compound; case; functional; remark; vacuum level difference between the polar faces (positive minus negative) [eV]
free-standing ZrO2 slab (parent phase: polar orthorhombic Pca21, orientation: (101), cation layers: 8); polar axis [001], H2O-covered surfaces (1 H2O/37 Å² each); r2SCAN on r2SCAN+rVV10 geometries; "not checked against measurements; it may have no barrier to the lower form; sensitive to the arrangement of H; only metastable"; -1.61
free-standing Hf0.5Zr0.5O2 slab (parent phase: polar orthorhombic Pca21, orientation: (001), cation layers: 6); c-axis bulk polarization, alternating hafnium and zirconium planes, uncovered surfaces, face polarity assigned as cut; HSE06 on r2SCAN+rVV10 geometries; "not checked against measurements; the film left that phase as it relaxed, and what it became depends on the search"; 0.00